{"compound": "monoclinic HfO2", "system": "(001) facet, 10.3 Å film", "method": "HSE03", "ionization potential (IP) [eV]": 8.0}
{"compound": "Ba2PdO3", "system": "(100)-cut slab, about 10 Å thick, with Pb for the outermost Ba", "method": "PBEsol", "WF [eV]": 4.1}
{"compound": "ZrN", "space_group": "No. 194", "method": "PBEsol", "remark": "doubtful", "average Fermi velocity [10⁵ m/s]": 4.724}
{"compound": "In2NAs", "space_group": "Pmn21", "system": "(100) surface, 5.8 Å film", "method": "PBE", "calculated band gap [eV]": 0.6}
{"compound": "SiSn", "space_group": "No. 187", "system": "(0001) facet, 7.0 Å film, hydrogen-capped", "method": "r²SCAN", "calculated band gap [eV]": 0.7}
{"compound": "BiRuO3", "space_group": "No. 161", "system": "Ru-site Pd (Pd_Ru), 25% Pd", "method": "r²SCAN", "mean density of states in a window of roughly ±0.4 eV centred on E_F [states/eV per atom]": 0.500}
{"compound": "HfW2ZrSi4", "space_group": "No. 6", "method": "r²SCAN+SOC", "mean density of states in a window of roughly ±0.4 eV centred on E_F [states/eV per atom]": 0.458}
{"compound": "cubic perovskite BaSnO3", "system": "Ba-site K (K_Ba), 12.5% K", "method": "PBE", "length of lattice vector a [Å]": 4.172, "avg. dopant–NN distance (12 neighbors) [Å]": 3.004, "relative change in volume per atom [%]": -0.198}
{"compound": "NbW3S3Se4Te", "space_group": "No. 8", "method": "rev-vdW-DF2", "average volume per atom [A^3/atom]": 21}
{"compound": "Cd2MgZnTe4", "space_group": "I-4", "method": "PBEsol", "ΔE_mix vs. I-42d CdZnTe2 and I-42d CdMgTe2 [meV/atom]": 4.002}
{"compound": "Si3GeC4", "space_group": "Pm-3m", "method": "MACE-MPA-0 (machine-learned potential)", "bulk elastic modulus [GPa]": 177}
{"compound": "InAl4Sb5", "space_group": "No. 160", "system": "(11-20) facet, 4.5 Å film", "method": "PBE", "electron affinity χ [eV]": 3.7}